Computed values

amorphous InGaZnO4, Zn atom (with a share of the trapped electrons; neighbours O at 2.00, 2.11 and 2.12 Å; nearest metal Zn at 2.53 Å; 1.54 Å from the defect) at an O vacancy holding one H (charge -1; as H on metal; the missing O was bonded to 3 In and 1 Zn; nearest metals Zn at 1.5 Å, Zn at 1.7 Å, Zn at 1.8 Å, Zn at 2.4 Å and Zn at 3.2 Å) by r2SCAN ΔSCF (remark: not checked against measurements; a learned potential made the glass; metals trap two of the electrons, and in HSE06 such forms are almost never as stable as charge +1; includes a lasting rearrangement of the glass; without the cell's charged background, about 0.2 eV higher per unit of positive charge) → core-level Zn 2p binding-energy shift (relative to its element's mean in the defect-free film) 0.27 eV